First-principles data

* scandium sesquitelluride (Sc₂Te₃) (space group P-31c, no. 163): r2SCAN+rVV10 density 5.24 g/cm³, cohesive energy 4.63 eV/atom [experiment: Sc2Te3 (phase not stated): density = 5.29 g/cm³, cohesive energy = 4.38 eV per atom (heats of formation)]
* Ir₅Sn₇ (space group I4mm, no. 107): DFT-r2SCAN density 12.44 g/cm³, energy above competing phases 3 meV/atom, cohesive energy 5.14 eV/atom, states at Fermi level 0.35 per eV per atom
* Dy₆H (space group P-31m, no. 162): DFT-r2SCAN density 8.47 g/cm³, states at Fermi level 0.924 per eV per atom
* Ca₄Pt (space group P4/nbm, no. 125): DFT-r2SCAN density 3.51 g/cm³, energy above competing phases 61 meV/atom, cohesive energy 3.26 eV/atom, states at Fermi level 0.45 per eV per atom